First-principles data

Crystal & Space group & Case & Theory & Remark & Result \\
\hline
Ni$_5$Cu$_7$ & No. 156 & - & DFT (PBEsol) & doubtful & spin polarization around the Fermi energy -35.62 % \\
CoAuIn$_3$ & No. 156 & neutral Co$_{In}$ (8-fold site), 30-atom supercell & HSE06 hybrid DFT & - & spin polarization around the Fermi energy -27.69 %; total spin magnetic moment of the cell 8.527 Bohr magnetons; largest single-site spin moment (m$_{max}$) 1.998 Bohr magnetons \\
VPd$_5$Au$_2$ & No. 139 & neutral H$_{i}$, 32-atom supercell & HSE06 hybrid DFT & - & spin polarization around the Fermi energy 15.47 %; total spin magnetic moment of the cell 7.771 Bohr magnetons; largest single-site spin moment (m$_{max}$) 1.950 Bohr magnetons \\
VAl$_5$(10-10) surface & No. 182 & d$_{slab}$ = 4.2 Å & r2SCAN meta-GGA & doubtful & spin polarization around the Fermi energy 6.99 % \\
Ca$_2$CoNiN$_2$ & No. 47 & neutral He$_{i}$, 24-atom supercell & r2SCAN meta-GGA & - & spin polarization around the Fermi energy -30.81 %; total spin magnetic moment of the cell 11.4 Bohr magnetons; largest single-site spin moment (m$_{max}$) 1.819 Bohr magnetons \\
MnFe2PdNi2 & - & (110) film, about 7 Å thick (on the ordered crystal's own axes), with V for the outermost Mn & r2SCAN meta-GGA & doubtful & spin polarization around the Fermi energy -28.89 % \\
Co$_5$Pt$_2$(100) surface & No. 12 & d$_{slab}$ = 8.0 Å & r2SCAN meta-GGA & doubtful & spin polarization around the Fermi energy -62.94 % \\
Ni$_2$Cu$_4$Al(11-20) surface & No. 160 & d$_{slab}$ = 6.4 Å & DFT-LDA & - & spin polarization around the Fermi energy -29.80 % \\
Fe2NiGa & F-43m & (110) surface, 6.0 Å film & HSE06 hybrid DFT & doubtful & spin polarization around the Fermi energy -10.55 % \\
NiAl (nickel monoaluminide) & No. 164 & Ga$_{Al}$ (next to 9 Al and 3 Ni), on 1 of 27 sublattice sites & TM & doubtful & spin polarization around the Fermi energy -32.88 %; largest single-site spin moment (m$_{max}$) 0.597 Bohr magnetons \\
Ni$_5$Cu(110) surface & No. 123 & d$_{slab}$ = 3.5 Å & r2SCAN meta-GGA & doubtful & spin polarization around the Fermi energy -68.29 % \\
U$_2$RuC$_2$(001) surface & No. 139 & d$_{slab}$ = 12.3 Å & DFT-LDA & doubtful & spin polarization around the Fermi energy 30.50 % \\